DFT results

Within r2SCAN molecular dynamics, a primary Hf recoil in hafnium(IV) oxide (HfO2) (monoclinic baddeleyite structure, axes a < b < c, β = 99°, bonded to 7 O, 192-atom cell at 0 K, kicked about 3° off [100], 33° from pointing at a bonded neighbour, on a line that passes 1.1 Å from the O atom 1.7 Å ahead) (remark: may be off, as a trajectory didn't conserve energy well) is found to have a maximum kinetic energy of any atom other than the PKA at a recoil energy of 13.1 eV of 1.1 eV and a maximum kinetic energy of any atom other than the PKA at a recoil energy of 14.3 eV of 1.1 eV.
Within r2SCAN molecular dynamics, a recoiling C atom in SiC (F-43m) (bonded to 4 Si, 184-atom cell at 0 K, kicked about 3° off [-1-1-1], 3° from pointing at a bonded neighbour, on a line that passes 0.1 Å from the Si atom 1.9 Å ahead) is found to have a maximum kinetic energy of any atom other than the PKA at a recoil energy of 11.9 eV of 5.6 eV, a maximum kinetic energy of any atom other than the PKA at a recoil energy of 14.3 eV of 7.1 eV, a maximum kinetic energy of any atom other than the PKA at a recoil energy of 17.2 eV of 8.9 eV, a maximum kinetic energy of any atom other than the PKA at a recoil energy of 20.6 eV of 11.3 eV, a maximum kinetic energy of any atom other than the PKA at a recoil energy of 24.8 eV of 14.0 eV and a maximum kinetic energy of any atom other than the PKA at a recoil energy of 29.7 eV of 17.4 eV.